Simulation summary

| Compound | Space group | Case | Functional | Remark | Result |
|---|---|---|---|---|---|
| KGeH3 | Pm | - | B1WC | - | calculated largest spacing between adjacent energy levels near the Fermi level 3.469 eV; calculated E_LUMO − E_HOMO 3.469 eV |
| Rh-Co-Ni compound Rh₅Co₈Ni₃ | P3m1 | - | r2SCAN meta-GGA | - | near-Fermi-level density of states (DOS, window half-width ≈ 0.4 eV) 0.937 states/eV per atom; degree of spin polarisation around EF -42.41 %; maximum spin magnetic moment on a single atom 2.074 μ_B |
| Zr₃CN₂ | P6̄m2 | Si on the C site, substituted fraction x = 1/6 | r2SCAN meta-GGA | - | unit-cell parameter a 3.250 Å; lattice parameter c 16.68 Å; average distance from the impurity site to the 6 nearest atoms 2.494 Å; change in average atomic volume 2.467 % |
| Y5Si3 | P63/mcm | Pb substituting for Si, 1 in 12 | v2-sregTM | - | near-Fermi-level density of states (DOS, window half-width ≈ 0.4 eV) 0.629 states/eV per atom |
| CaRhN (calcium rhodium nitride) | P4/mmm | (110) face, 12.6 Å slab | HSE06 hybrid DFT | doubtful: it includes the strain energy of another functional's geometry | surface energy σ 0.8 J/m² |
| InGaAlP₃ (indium gallium aluminum phosphide) | Cc | neutral P antisite on the Al site, 36-atom simulation cell, with respect to the elemental phases | HSE06 hybrid DFT | doubtful: it includes the strain energy of another functional's geometry | defect formation enthalpy ΔHf 3.6 eV |
| Pd₇PtGe₄Si₄ | Fmm2 | middle dopant pair | HSE06 hybrid DFT | - | near-Fermi-level density of states (DOS, window half-width ≈ 0.4 eV) 0.210 states/eV per atom |
| Pt-Ni compound Pt₃Ni₇ | Pmm2 | (110) face, 4.2 Å slab | r2SCAN meta-GGA | - | vacuum work function 5.1 eV |
| SrYSb | I4/mmm | P substituting for Sb, 10% P | HSE06 hybrid DFT | - | near-Fermi-level density of states (DOS, window half-width ≈ 0.4 eV) 0.750 states/eV per atom |
| Mg-Au-Cu compound MgAuCu₂ | P4/mmm | neutral N in an interstitial position, supercell of 32 atoms | HSE06 hybrid DFT | - | near-Fermi-level density of states (DOS, window half-width ≈ 0.4 eV) 0.253 states/eV per atom |
| Ga₃NAsSb(010) surface | Imm2 | 5.9 Å slab | MS-PBEl | doubtful: it includes the strain energy of another functional's geometry | surface energy σ 0.4 J/m² |
| Co-Pt-Cu compound Co₂Pt₂Cu | Imm2 | (010) face, 5.4 Å slab | r2SCAN meta-GGA | - | surface energy σ 2.0 J/m² |